Simulation summary

bare amorphous InGaZnO4, surface Zn atom (bonded to 3 O, and to Cl of the adsorbate; 1.7 Å below the adsorbate-free surface's top heavy atom) beside intact adsorbed Si2Cl6, coverage 0.86 per nm² by PBEsol ΔSCF on r2SCAN+rVV10 geometries (remark: its lab check passed, but had no case like this; one small patch, and a learned potential made the glass; its calibration, in a metal, may not carry over; at best metastable, as a reacted form is lower) -> core-level Zn 2p3/2 binding energy (from the vacuum level of the adsorbate-free surface, calibrated to one measured line) 1027.45 eV
hydroxylated wurtzite ZnO(0001) surface with 5.6 OH per nm² in bridge sites, surface Zn atom (bonded to 3 O, and to Cl of the adsorbate; 1.3 Å below the adsorbate-free surface's top heavy atom; one of 2 alike) beside the adsorbed product of the step O-H* + HfCl4 → O-HfCl3* + HCl, adsorption density 0.92 nm⁻² by r2SCAN ΔSCF on r2SCAN+rVV10 geometries (remark: its lab check passed, but had no case like this; the slab has an unscreened polarization field; the slab's own field lowers the top's lines by roughly 0.2 eV against the substrate's; its calibration, in a metal, may not carry over; the product may have lower forms) -> core-level Zn 2p3/2 binding energy (from the vacuum level of the adsorbate-free surface, calibrated to one measured line) 1024.37 eV
hydroxylated m-HfO$_{2}$(-111) slab with 2.3 singly coordinated and 2.3 bridge-bonded OH groups per nm² of surface, Zn atom (in C2H5Zn; bonded to C, and to 2 O of the surface) of the adsorbed product of the step O-H* + ZnEt2 → O-ZnEt* + C2H6, adsorption density 0.76 nm⁻² by r2SCAN ΔSCF on r2SCAN+rVV10 geometries (remark: its lab check passed, but had no case like this; its calibration, in a metal, may not carry over; the product may have lower forms) -> core-level Zn 2p3/2 binding energy (from the vacuum level of the adsorbate-free surface, calibrated to one measured line) 1026.84 eV